| Formula | Space group | Functional | Remark | E_form [eV per atom] |
|---|---|---|---|---|
| MoAu3 | Pmmn | r²SCAN-L | doubtful: it includes the strain energy of another functional's geometry | 0.38 |
| M-type LuTaO4 | - | SevenNet-l3i5 (machine-learned potential) | - | -3.28 |
| NbW2C2N | Amm2 | DFT-HSE06 | - | -0.48 |
| orthorhombic RhPt2Zn | Cmmm, orthorhombic | DFT-HSE06 | - | -0.39 |
| tetragonal Ti2NiPt | P4mm, tetragonal | DFT-HSE06 | - | -0.57 |
| monoclinic PdP2 | C2/c, monoclinic | DFT (LDA) | doubtful: it includes the strain energy of another functional's geometry | -0.49 |
| rhombohedral HgZn3Se2Te2 | R3m, rhombohedral | DFT-r2SCAN | - | -0.53 |
| cubic HfS | F-43m, cubic | DFT-r2SCAN | - | -0.92 |
| hexagonal Mg3IrGa3Ge2 | P-62m, hexagonal | rVV10 | - | -0.25 |
| hexagonal NbWS2Te2 | P-6m2, hexagonal | DFT-HSE06 | doubtful: it includes the strain energy of another functional's geometry | -0.63 |
| orthorhombic AgAlTe2 | Pmn21, orthorhombic | DFT (LDA) | - | -0.22 |
| LaYCu4 | F-43m | vdW-DF-cx | doubtful: it includes the strain energy of another functional's geometry | -0.09 |
| monoclinic La2Fe2Si2C | C2/m, monoclinic | DFT-r2SCAN | - | -0.51 |
| In4PN2Sb | P-4m2 | PET-OMAD-S (machine-learned potential) | - | 0.13 |
| orthorhombic TaVNi6 | Cmmm, orthorhombic | DFT-r2SCAN | - | -0.27 |
| Ba2SrAs2 | P-3m1 | N12 | - | -0.84 |